With HSE06, we obtain for a pair made of a substitutional cadmium impurity at the gallium site and a lithium interstitial in wurtzite gallium nitride (P6_3mc, hexagonal) (charge +1, spin 1/2, about Cs symmetry, nucleus: Ga with 4 N at 1.94 Å, 1.94 Å from the atom with the most spin, mean of 2 alike) (remark: the isotropic part lacks core polarization) a principal value of A(⁶⁹Ga) closest to zero of -96.0 MHz, an intermediate-magnitude principal value of the ⁶⁹Ga hyperfine tensor of -102 MHz and a principal value of A(⁶⁹Ga) with the greatest magnitude of -103 MHz.